Calculated properties

When the band of the Si-Cl stretch of Cl bonded to Si (2 modes per cell) at the reacting site after the step SiH2Cl2(g) → SiH2Cl* + Cl* (at the two atoms of one dimer (bare Si and bare Ge)) on (001) face of silicon (2×1 structure, rest of the surface covered with H) (2.4 nm² cell) is calculated with r2SCAN+rVV10 (remark: the product may have lower forms), the mean length of the stretching bonds is 2.066 Å and the Cartesian force constant between the bond's two atoms (along the bond) is 14.3 eV/Å². When the band of the symmetric N-C stretch of CH3 bonded to N (mixed with the rock of CH3 bonded to N; one mode per cell) at the reacting site after the step O-H* + O-Hf(C5H5)(NMe2)2* → (O)2Hf(C5H5)(NMe2)* + HNMe2 (earlier: HfCp(NMe2)3 binds at O-H and loses NMe2 as HNMe2) on amorphous SiO₂ with a surface OH density of 4.1 nm⁻² (1.5 nm² cell) is calculated with DFT-PBEsol (remark: one small patch, and a learned potential made the glass; the product may have lower forms), the mean length of the stretching bonds is 1.462 Å. When the band of the N-H stretch of hydrogen-bonded NH2 bonded to two Si (2 modes per cell) at the reacting site after the step N-MoF5* + N2H4 → N-MoF4(NHNH2)* + HF (earlier: MoF6 binds at N-H and loses F as HF; one surface proton had also moved) on β-Si3N4(0001) with 6.0 NH2 and 6.0 NH per nm² (1.5 nm² cell) is calculated with r2SCAN+rVV10 (remark: the product may have lower forms), the mean length of the stretching bonds is 1.039 Å, the Cartesian force constant between the bond's two atoms (along the bond) is 31.5 eV/Å² and the hydrogen-bond length from H to N is 2.00 Å.